DFT results

crystal & symmetry & system & theory & remark & result \\
\hline
gas-phase ion-pair formation e⁻ + OsCp → Os⁺ + Cp⁻ + e⁻ & - & - & ωB97M-V//ωB97X-D3(BJ) & not checked against measurements; a structure keeps a stray imaginary mode & thermochemical onset at 0 K 9.81 eV \\
wurtzite GaN & P63mc & Tc on Ga's site, net spin 2 μB at charge +2 and 1 μB at charge +1 & HSE06 & such barriers missed their lab check, and real ones can be far lower & electron capture barrier from Marcus theory (initial charge state +2) 0.65 eV; classical h⁺ capture barrier (CCD curve crossing, q$_{initial}$ = +1) 0.46 eV; hole capture barrier from Marcus theory (initial charge state +1) 0.45 eV \\
Al/Rh-terminated RhAl(110) surface with adsorbed Al(N(CH$_3$)$_2$)3Cl & - & - & r2SCAN+rVV10//rev-vdW-DF2 & the same calculation in rev-vdW-DF2 missed its lab check & reaction energy of formation from solid aluminum and the gases CH$_4$, NH$_3$, HCl and H$_2$ 1.52 eV \\
Ti$_2$InC MAX phase & - & - & PBEsol & not checked against measurements & S$_F$, summed over both spins 15.5 Å⁻²; Fermi velocity averaged over the Fermi surface 5.06 ×10⁵ m/s; Fermi-level DOS per atom 0.293 states/(eV atom) \\
Zr$_3$O & R-3c, #167 & - & r2SCAN + Boltzmann transport with electron-phonon scattering & this method missed its lab check & a-axis phonon-limited resistivity at 295 K 80.1 uOhm cm; ρ$_{ph}$ along the c axis at 295 K 35.4 uOhm cm; electron-phonon resistivity ρ$_e$-ph at 295 K (inverse of the orientationally averaged conductivity) 56.3 uOhm cm; λ$_{mfp}$ at 295 K, from ρλ/ρ$_e$-ph 6.09 nm \\
cubic diamond (carbon) & - & nearest-neighbor O$_{\mathrm{C}}$–Vac$_{\mathrm{C}}$ pair, charge -1, spin 3/2, about Cs symmetry, nucleus: C with 4 C at 1.53 to 1.55 Å, 2.35 Å from the atom with the most spin & r2SCAN on HSE06 geometries & the ground state is unsure & N↑ − N↓ in the atom's Voronoi cell 0.033 electrons \\
reaction H$_2$O* + I* → HI* + OH* on the Co(0001) surface & - & - & harmonic transition-state theory on optB88-vdW//rev-vdW-DF2 & the same calculation in rev-vdW-DF2 missed its lab check on barriers & log10 of the forward rate coefficient in s⁻¹ per surface site at 200 °C, for unit coverages of the reactants -3.1; log10 of the forward rate coefficient in s⁻¹ per surface site at 300 °C, for unit coverages of the reactants -0.4; log10 of the forward rate coefficient in s⁻¹ per surface site at 400 °C, for unit coverages of the reactants 1.4; log10 of the backward rate constant in site⁻¹ s⁻¹ at 300 °C and unit coverages 11.4 \\
anatase TiO$_2$:Sr (1 Sr replacing Ti, 1 O vacancy, 16-formula-unit cell) & - & lowest-energy config. found, stress = 0, SG Pm, ideal anatase axes a ≤ b & PBEsol & the same calculation in PBEsol on the r2SCAN+rVV10 structure missed its lab check & ion-clamped dielectric constant in the a direction 6.26; relative permittivity at optical frequencies for E ∥ b 6.01; high-frequency dielectric constant along c 5.74 \\
a stack of MoSe2, WSe2 and WSe2 (bottom to top) in AbA BaB AbA stacking & - & sites lettered from the bottom, anions in capitals, strained to a common lattice & HSE06 on r2SCAN+rVV10 geometries & not checked against measurements & calculated band gap E$_g$ 1.54 eV \\
gas-phase dissociative electron attachment e⁻ + Si(OH)(OEt)2 → Si(OEt)2 + OH⁻ & - & - & B2GP-PLYP-D3(BJ)//ωB97X-D3(BJ) & not checked against measurements & thermochemical onset at 0 K 1.64 eV \\
molybdenum & Im-3m, #229 & freestanding 0.47-nm-diameter nanowire oriented along the [111] direction, 3 atoms per unit cell, T = 300 K, transport along the wire axis & PBEsol on rescaled r2SCAN geometries & not checked against measurements; the relaxation wasn't fully converged; functionals differ widely on its moments & ballistic conductance G$_b$ 6.98 G₀; ballistic conductance normalised to cross-sectional area 3.19 ×10¹⁵ S/m²; per-area ballistic conductance ratio (G/A)/(G/A)_bulk 2.47; relative conductivity σ/σ$_{bulk}$ (constant-τ approximation, same τ for both) 1.54 \\
bare Cu(111) surface & - & C atom (in C5MoO5; bonded to O and Mo; one of 3 alike) of the adsorbed product of the step Mo(CO)6 → Mo(CO)5* + CO*, surface concentration Γ = 1.14 nm⁻² & r2SCAN ΔSCF on r2SCAN+rVV10 geometries & its lab check passed, but had no case like this; the product may have lower forms & C 1s core-level binding energy (CLBE, Fermi-level reference, aligned to one measured peak) 286.03 eV \\
I-doped Ti(0001) (one substitutional dopant, site 2.2 Å below the surface) & - & - & r2SCAN+rVV10 on rescaled rev-vdW-DF2 geometries & the same calculation in rev-vdW-DF2 missed its lab check on pure metals; magnetic, but relaxed without spin & substitution energy of I for Ti (I referenced to gas-phase HI minus ½ H$_2$, Ti to solid Ti) 0.98 eV \\
free pair of neutral barium and lutetium atoms & - & lowest electronic state found, head-on collision, vs. center-of-mass energy & scalar-relativistic LDA & not checked against measurements & internuclear separation at closest approach for E = 1000 eV 0.744 Å; internuclear separation at closest approach for E = 3000 eV 0.550 Å \\
free pair of neutral copper and cadmium atoms & - & lowest electronic state found, unrestricted calculation & scalar-relativistic r2SCAN & - & number of spin-up minus spin-down electrons with the atoms 1.3 Å apart 1; number of spin-up minus spin-down electrons with the atoms 1.4 Å apart 1; number of spin-up minus spin-down electrons with the atoms 1.5 Å apart 1; number of spin-up minus spin-down electrons with the atoms 1.6 Å apart 1; number of spin-up minus spin-down electrons with the atoms 1.8 Å apart 1; number of spin-up minus spin-down electrons with the atoms 2 Å apart 1 \\
the reaction TiI4(g) + 6 SiH2I2(g) → TiSi2(s) + 4 SiI4(g) + 6 H2(g) & - & - & rev-vdW-DF2 & this method missed its lab check, putting depositions too far uphill & ΔE$_{elec}$ of reaction -0.24 eV; Δ$_r$G at 200 °C, p$_i$ = 1 bar for every gas -1.24 eV; Δ$_r$G at 300 °C, p$_i$ = 1 bar for every gas -1.41 eV; Δ$_r$G at 400 °C, p$_i$ = 1 bar for every gas -1.59 eV \\
gaseous SiMe3(iPr) & - & name: isopropyltrimethylsilane & ωB97M-V without VV10//ωB97X-D3(BJ) & - & μ 0.12 D \\
Ga dangling bond (backed by three N) with Si in place of the Ga near the interface of SiO2 on the polar faces of GaN & - & depth 0.6 Å in the GaN, Ga-polar (0001) face against SiO$_2$, interface 1 & HSE06 & one site in one model; shallow levels aren't counted & thermodynamically stable charge state for E$_F$ at the GaN valence band maximum 2 e; stable charge q at the GaN conduction-band edge Fermi level position 0.00 e \\
bare Rh(111) surface & - & Cl atom (in Cl3Ti; bonded to Ti, and to Rh of the surface; one of 2 alike) of the adsorbed product of the step TiCl4 → TiCl3* + Cl*, surface concentration Γ = 1.01 nm⁻² & PBEsol ΔSCF on r2SCAN+rVV10 geometries & its lab check passed, but had no case like this; the product may have lower forms & Cl 2p3/2 core-level binding energy (CLBE, Fermi-level reference, aligned to one measured peak) 198.60 eV \\
amorphous In-Ga-Zn-O (In:Ga:Zn = 5:1:6) & - & Zn atom (bonded to 4 O at 1.95 to 2.09 Å), quenched sample no. 1, free of defects & HSE06 on r2SCAN geometries & such values missed their lab check; a learned potential made the glass & nuclear quadrupole coupling constant C_Q of ⁶⁷Zn 22.0 MHz \\
InGaZnO$_4$ glass & - & one H2 molecule, one cell's bottleneck, 2 Ga/1 In/1 Zn/4 O ring, center 1.75 Å from nearest pristine-glass atom, min. contact 1.88 Å (H–O) & rev-vdW-DF2 on r2SCAN+rVV10 geometries & not checked against measurements; a learned potential made the glass; for the intact gas, which may also react with the glass; a lower path may be missing & overall permeation barrier along the optimal minimum-energy path (MEP) through the glass, referenced to the isolated gas species 1.82 eV; overall diffusion barrier along the optimal minimum-energy path (MEP) through the glass, referenced to the lowest-energy site 1.51 eV \\
one O2 molecule on free-standing monolayer 1H-WSe2 with two Se vacancies, one in each face and as close as they can be & - & - & rev-vdW-DF2 on r2SCAN+rVV10 geometries & r2SCAN+rVV10 missed its lab check on the few such cases measured; the molecule can also react with the sheet & E(physisorbed system) − E(clean surface) − E(free adsorbate) -0.172 eV \\
Y$_3$GaC & Pm-3m, #221 & relaxed using the r2SCAN functional & PBEsol & its Fermi surface is small, so slight doping could change this greatly & Fermi velocity averaged over the Fermi surface 1.76 ×10⁵ m/s \\
Si2N2O & Cmc21 & vacancy of Si, net spin 1 μB at charge -1 and 0 μB at charge -2, in a metastable form at charge -2 & HSE06 & one charge is never the lowest (negative U) & ΔQ (-1/-2) 1.31 amu^½ Å; maximum ionic displacement between the -1 and -2 charge states 0.14 Å \\